otherwise clean Si(001) surface in its 2×1 reconstruction under +3.0% in-plane strain, reaction H* + H* → H2(g) (recombinative desorption) at the two atoms of one dimer (Si-H and Si-H), 2.51 nm² cell; r2SCAN+rVV10; zero-point energy difference between transition state and initial state -0.11 eV; ZPE correction to the reaction energy, with separated products as the final state -0.16 eV
hydrogen interstitial in low-density a-InGaZnO$_{4}$ with a density of 5.53 g cm⁻³, mean over samples; DFT-r2SCAN (remark: a learned potential made the glass; the activation energy is too high, to judge by measurements); migration energy for long-range transport measured from the global-minimum site, charge state +1 1.36 eV
polar orthorhombic HfO$_{2}$ with Ti substituting for 6.25% of the cations, (111) film at +3% biaxial strain, one quasi-random Hf30Ti2O64 cell; r2SCAN+rVV10 (remark: not checked against measurements); a-axis lattice parameter 5.317 Å; lattice constant b 5.060 Å; lattice parameter c 5.072 Å
NH adsorbed on hydroxylated anatase TiO2(001), with 4.7 terminal OH per nm², coverage 0.78 per nm², intact; rev-vdW-DF2//r2SCAN+rVV10 (remark: not checked against measurements; the real surface's reconstruction is left out; at best metastable, as a reacted form is lower in r2SCAN+rVV10); electronic adsorption energy ΔE$_{ads}$, exothermic negative -1.89 eV
zincblende aluminum phosphide in #216, Ru$_\text{i}$ defect; DD-RSH-CAM (remark: a lower state may be missing; this method missed its lab check on levels); FWHM at 300 K of the luminescence from hole capture by a centre of charge 0 0.31 eV
pair of neutral Ge and Se atoms in vacuum, lowest electronic state found, relative to the separate atoms; scalar-relativistic MP2 (remark: not checked against measurements); interaction potential at an internuclear distance of 0.7 Å 553.8 eV; interaction potential at an internuclear distance of 0.8 Å 312.4 eV; interaction potential at an internuclear distance of 0.9 Å 184.8 eV; interaction potential at an internuclear distance of 1 Å 113.7 eV; interaction potential at an internuclear distance of 1.1 Å 71.36 eV; interaction potential at an internuclear distance of 1.2 Å 44.63 eV
MoO$_{2}$Br$_{2}$* → MoOBr$_{2}$* + O* on Mo(110) already carrying 7.1 × 10¹⁴ NH/cm², 1.12 nm² cell; RPBE//rev-vdW-DF2 (remark: the layer rearranges into a higher form than its reference, and a lower one may exist; the layer has a lower arrangement that the search missed; the search may have missed a lower arrangement of the layer); energy barrier for the surface reaction from the adsorbed initial state 0.54 eV
the sublimation Al2(C4H7O2)2(Et)4(s) → Al2(C4H7O2)2(Et)4(g) (C4H7O2 has SMILES CC(=O)C(C)[O-]), molecular crystal, space group P-1, 2 formula units per primitive cell, an ordered model of a disordered crystal; rev-vdW-DF2 (remark: this method missed its lab check on differences between like compounds; this functional's sublimation energies depend on the pseudopotentials); vibrationless sublimation energy Δ$_{sub}$E at 0 K 152.6 kJ mol⁻¹; ΔH$_{sub}$(298 K) estimated as ΔE$_{static}$ − 2RT 147.7 kJ mol⁻¹; crystal dissociation energy into unrelaxed monomers 159.6 kJ mol⁻¹; monomer relaxation energy E(optimized) − E(crystal geometry) -6.9 kJ mol⁻¹
amorphous SiO2 with 4.1 OH per nm², surface O atom (bonded to Si, and to Zr of the adsorbate; accepting an H bond from O; 0.6 Å below the adsorbate-free surface's top heavy atom; one of 2 alike) beside the adsorbed product of the step O-H* + O-Zr(C5H5)(NMe2)2* → (O)2Zr(C5H5)(NMe2)* + HNMe2 (earlier: ZrCp(NMe2)3 binds at O-H and loses NMe2 as HNMe2), coverage 0.69 per nm²; r2SCAN+rVV10 (remark: one small patch, and a learned potential made the glass; the surface is metastable, as it has a lower form; the product may have lower forms); bond length d(O-Si) 1.61 Å; substrate–adsorbate bond distance d(O–Zr) 2.04 Å; r(H···A) as hydrogen-bond acceptor from O–H 1.64 Å
CH$_{3}$C(C)C(CH)O(ads) → CH$_{3}$C(C)CO(ads) + CH(ads) on Ru(0001); r2SCAN+rVV10//rev-vdW-DF2 (remark: not checked against measurements); energy change of the surface reaction, each species adsorbed on its own -0.74 eV
HfAl in #63, V$_\text{Al}$ defect; DFT-r2SCAN; point-defect relaxation volume from a 192-site supercell calculation -3.9 Å³; shortest vacancy–Al distance 2.55 Å
amorphous oxide with a metal composition of In:Ga:Zn = 3:1:1, Ga atom (neighbours O at 1.84, 1.86, 1.91, 1.99 and 2.13 Å; nearest metal Ga at 2.95 Å), defect-free, quenched sample 1; LAK ΔSCF on r2SCAN geometries (remark: not checked against measurements; a learned potential made the glass); Ga 2p XPS binding energy shift vs. the mean over Ga atoms in the defect-free film -0.19 eV
hydroxylated monoclinic HfO2(-111), with 2.3 terminal OH and 2.3 bridging OH per nm², surface O atom (bonded to H, O and Hf; donating an H bond to F; 0.2 Å below the adsorbate-free surface's top heavy atom) beside reacted XeF2 (split into Xe (on Hf) and 2 × F (on Hf)), coverage 0.76 per nm²; HSE06 ΔSCF on r2SCAN+rVV10 geometries (remark: its lab check passed, but had no case like this; other products may be lower; less sure, as electrons probably drifted into a level that the hole pulls down); O 1s core-level binding energy (CLBE, from the surface's pre-adsorption vacuum level, aligned to one measured peak) 539.18 eV; O 1s relative binding energy (substrate line set to zero) 3.99 eV
single Fe atom on freestanding pristine monolayer 1T-PtSe$_{2}$, where it lands, in a periodic sheet of 48 atoms; HSE06+rVV10 on r2SCAN+rVV10 geometries (remark: the spin state depends on the k-mesh); HOMO energy relative to the vacuum level on the atom's side -4.62 eV; ε$_{LUMO}$ relative to E$_{vac}$ on the atom's side -4.19 eV
CH$_{2}$C adsorbed on Ti$_{5}$Si$_{3}$(0001) exposing both Si and Ti atoms; r2SCAN+rVV10//rev-vdW-DF2 (remark: the same calculation in rev-vdW-DF2 missed its lab check; run without spin, with rev-vdW-DF2's change with spin added; the program warned about an electronic state); energy of formation from CH$_{4}$(g) and H$_{2}$(g) 1.48 eV
the gas-phase reaction ZrCl3(OMe) → ZrCl2(OMe) + Cl; ωB97M-V//PBE0-D3(BJ) (remark: not checked against measurements); reaction enthalpy for bond cleavage at 298 K 484.7 kJ mol⁻¹; ΔG$_{r}$ at 298 K and 1 bar 439 kJ mol⁻¹; ΔG$_{r}$ at 500 K and 1 bar 407 kJ mol⁻¹; ΔG$_{r}$ at 700 K and 1 bar 375 kJ mol⁻¹